First-principles data

With r²SCAN, we obtain for Pb4SnSe5 (C2/m) a heat of formation of -0.63 eV per atom.
With r²SCAN, we obtain for P₄Pa₃ (I4̄3d) a density of states within about 0.4 eV of the Fermi energy of 1.329 states/eV per atom.
With BEEF-vdW, we obtain for ilmenite-type NiO₃Ti (remark: not the ground state) a maximum local spin moment of 1.545 μ_B. Experimentally, it has an ordered moment of 2.2 μB (trigonal, for Ni, 4.2 K).
With HISS, we obtain for the (100) surface of CaTiN2 (Pmmn) (5.4 Å film) a calculated Eg (direct) of 3.127 eV.
With r2SCAN+SOC, we obtain for Al₄Ir₂LaPd (R3̄m) (remark: doubtful: it includes the strain energy of another functional's geometry) a heat of formation of -0.86 eV per atom.
With GGA-PBEsol, we obtain for the (010) surface of BaAu2SnS4 (I222) (11.5 Å film) an electron affinity χ of 4.36 eV.
With HSE, we obtain for a neutral vacant P site (site 3 of 4) in In₇P₄Sb₃ (P1) (28-site supercell) a calculated energy of the lowest unoccupied state relative to the highest occupied state of 0.000 eV.
With PET-OMAD-S (machine-learned potential), we obtain for the (100) facet of Cu₂S₄SiSr (I4̄2m) (t_film = 12.3 Å) a γ_surf of 0.37 J m⁻².
Calculations on a neutral C vacancy (site 3 of 3) in TiTaNb2C3 (R3m) (28-atom cell, from the pure elements) with PET-OMAD-S (machine-learned potential) yield an E_f of 0.69 eV.
With LDA, we obtain for the (001) facet of Pt₂Rh (I4₁/amd) (t_film = 5.8 Å) a density of states within about 0.2 eV of the Fermi energy of 1.991 states/eV per atom.
Calculations on the (110) facet of Ni₅Pt₄ (C2/m) (t_film = 13.3 Å) with GGA-PBEsol yield a net spin moment of 0.57 μB per atom.
With GGA-PBEsol, we obtain for Ag substituting for Fe in MnFe2Co3Ni6 (P2/m) (1 in 4) a density of states within about 0.4 eV of the Fermi energy of 1.174 states/eV per atom, a spin polarization near EF of -19.49 %, a net μ_spin per cell of 28.63 μ_B and a maximum local spin moment of 2.737 μ_B.
Calculations on the (100) facet of CuGaPt₄ (C2/m) (t_film = 11.0 Å) with PET-MAD-S 1.6 (machine-learned potential) yield a γ_surf of 1.66 J m⁻².
With r²SCAN, we obtain for a neutral vacant Ge site (site 1 of 2) in ordered Sn₀.₅Ge₀.₂Si₀.₃ (Imm2) (30-site supercell) an average outward relaxation of the first-neighbor shell around the defect of -0.547 angstrom and a largest host-atom relaxation distance of 2.456 angstrom.
With rMS-RPBEl, we obtain for a neutral Hf vacancy in Hf2Pt9Ga (P4/mmm) (24-atom cell) a density of states within about 0.4 eV of the Fermi energy of 0.612 states/eV per atom.
With r²SCAN, we obtain for Si replacing Sb (next to 4 Ga) in Al₂Ga₃P₃Sb₂ (R3m) (substitution level 1/8) a density of states within about 0.4 eV of the Fermi energy of 0.071 states/eV per atom.
Calculations on Co₃MoNi₄ (I4/mmm) with r²SCAN yield a density of states within about 0.2 eV of the Fermi energy of 0.764 states/eV per atom, a spin polarization near EF of -40.71 % and a maximum local spin moment of 2.066 μ_B.
With GGA-PBEsol, we obtain for the (112̄0) facet of Ga₂Gd (P6/mmm) (t_film = 8.4 Å) a γ_surf of 1.42 J m⁻².
Calculations on LaAuAl (Imm2) with HSE yield a density of states within about 0.2 eV of the Fermi energy of 0.442 states/eV per atom.
With PBE0-1/3, we obtain for AlCs₂F₆Na (Fm3̄m) a calculated largest energy gap near the Fermi level of 10.91 eV and a calculated energy of the lowest unoccupied state relative to the highest occupied state of 10.91 eV.
Calculations on a neutral Mg antisite on the Ag site in AgF₄Mg (P2₁/c) (24-site supercell) with GGA-PBEsol yield a density of states within about 0.4 eV of the Fermi energy of 0.363 states/eV per atom.
Calculations on Mg2NiBr6 (C2/m) with HSE06+D3 yield an a of 14.43 angstrom, a b-axis length of 3.774 angstrom, a c of 9.164 angstrom, a ρ_calc of 4.093 g/cc, a mean distance to the closest neighbouring atom of 2.609 angstrom and a conventional unit cell angle β of 107.5 deg.
With SevenNet-0 (machine-learned potential), we obtain for C₃OZr₄ (Cmmm) a bulk modulus K of 239 GPa.
Calculations on the (100) surface of ZrInTe (I4/mmm) (8.0 Å film) with GGA-PBEsol yield a vacuum work function of 4.36 eV.
With GGA-PBEsol, we obtain for a neutral vacant Ag site in AgCo₄Ni₃ (P2/m) (32-site supercell) a density of states within about 0.4 eV of the Fermi energy of 1.170 states/eV per atom, a spin polarization near EF of -69.85 %, a net μ_spin per cell of 34.82 μ_B and a maximum local spin moment of 1.795 μ_B.
With GGA-PBEsol, we obtain for the (010) surface of KAs2 (C2/m) (10.9 Å film) an ionization energy of 3.38 eV.
Calculations on a neutral vacant I site in AgGa₂IS₃ (P1) (35-site supercell) with PBEsol+D3(BJ) yield a calculated largest energy gap near the Fermi level of 1.249 eV and a calculated energy of the lowest unoccupied state relative to the highest occupied state of 0.129 eV.
With r²SCAN, we obtain for chalcopyrite AgGaSe₂ (I4̄2d) a bulk modulus K of 58 GPa. Measurements on it find a bulk modulus of 65 GPa (chalcopyrite).
Calculations on AsNa₂Tl (P2₁/m) with HSE yield a heat of formation of -0.35 eV per atom.
Calculations on Sb substituting for Se in BaSrSe2O6 (R-3) (1 in 8) with r²SCAN yield a calculated largest energy gap near the Fermi level of 2.858 eV and a calculated energy of the lowest unoccupied state relative to the highest occupied state of 1.079 eV.
Calculations on the (101) facet of Cu₂I₄Zn (I4̄2m) (t_film = 15.9 Å) with GGA-PBEsol yield a γ_surf of 0.14 J m⁻².
With r2SCAN+rVV10, we obtain for V substituting for Ta in TaSnPtS6 (P1) (1 in 4) (remark: doubtful: the cells may differ in a second way, such as a distortion that only some of them made, so their differences needn't come from the stated change) a ⟨dNN⟩ (dopant site, 6-fold coordination) of 2.470 angstrom and a ΔV/V (per-atom volumes) of -0.640 %.